DFT results

Calculations on half-Heusler YPtSb (element: Y) with GIPAW in r2SCAN-L, on the structure from r2SCAN yield a largest span of ⁸⁹Y's shielding of 0 ppm.